Simulation summary

| formula | symmetry | system | theory | remark | result |
|---|---|---|---|---|---|
| CdI2-type PbBr2 antiparallel bilayer on the sliding pathway from AbC AcB to AbC BaC | - | sites labeled bottom to top, uppercase for anions and lowercase for cations | r2SCAN+rVV10 | this method missed its lab check | width of a shear domain wall (Frenkel-Kontorova model) 2.20 nm |
| CHCHCHCHCH adsorbed on Al-terminated Ni2Al3(10-11) | - | - | rev-vdW-DF2 | this method missed its lab check | formation energy (against CH4(g) and H2(g)) 4.51 eV |
| SiGe (F-43m) with V on 1.56% of the Si sites (3.7×10²⁰ cm⁻³) | - | ordered alloy, periodic array of neutral dopants, at the undoped r2SCAN lattice, no spin-orbit coupling | r2SCAN | not checked against measurements | band velocity relative to the undoped band's (corrected for the array's band folding, at the Fermi surface) 0.79; spectral weight kept by the unfolded band (at the Fermi surface) 81 %; share of the band on V (at the Fermi surface) 13 %; share of the band on the replaced atom before doping (at the Fermi surface) 0.6 % |
| NbC (niobium carbide) | No. 225 | Bi solute, element-rich limits at μi = μi(pure element) or where a vacancy formation energy reaches zero, other compounds neglected | optB86b-vdW on r2SCAN geometries | the same calculation in r2SCAN missed its lab check; this route is in doubt | equilibrium activation energy of diffusion by Nb vacancies, from its most stable site (Nb-rich) 6.90 eV; equilibrium activation energy of diffusion by C vacancies, from its most stable site (Nb-rich) 5.84 eV; equilibrium activation energy of diffusion by Nb vacancies, from its most stable site (C-rich) 6.78 eV; equilibrium activation energy of diffusion by C vacancies, from its most stable site (C-rich) 6.21 eV |
| wurtzite-type GaN with strontium substituted on 16.7% and tin on 16.7% of the cation sites | - | relaxed lattice parameters and positions (zero stress), one Ga32Sr8Sn8N48 SQS, no configurational averaging | LDA | not checked against measurements; the gap is narrow, which makes responses unsure | static permittivity perpendicular to c (at fixed strain) 12.53; static permittivity along c (at fixed strain) 14.58 |
| gas-phase dissociation ScCl2(NMe2) → ScCl(NMe2) + Cl | - | - | B2GP-PLYP-D3(BJ)//ωB97X-D3(BJ) | not checked against measurements | bond dissociation energy at 0 K 5.41 eV |
| amorphous InGaZnO4 quenched at 270 K/ps | - | O atom (neighbours Zn at 1.93 Å (which has 3 O), Zn at 2.02 Å (4 O), In at 2.10 Å (5 O), In at 2.25 Å (6 O); 2.25 Å from the defect) at an O vacancy (charge +2; the missing O was bonded to 1 In and 3 Zn; nearest metals Zn at 1.9 Å, Zn at 2.1 Å, In at 2.6 Å, Zn at 2.9 Å and Ga at 3.3 Å) | r2SCAN with half a core hole | such values missed their lab check; a learned potential made the glass; includes a lasting rearrangement of the glass | shift of the onset of the O K-edge absorption (relative to the same atom without the defect) 0.38 eV; shift of the centroid of the O K-edge absorption (relative to the same atom without the defect) 0.33 eV |
| zinc-blende GeSi | - | complex of fluorine at an interstitial site and oxygen at an interstitial site, an ordered alloy, charge 0, spin 1/2, about Cs symmetry, nucleus: F with 1 Si at 1.69 Å, part of the defect, 4.48 Å from the atom with the most spin | HSE06 | this charge is never the stable one; sensitive to the k-mesh; in a test radical the isotropic part was over 25% off the all-electron value | isotropic ¹⁹F hyperfine coupling a 23.6 MHz; axial ¹⁹F hyperfine coupling b (A∥ = a + 2b) 17.9 MHz |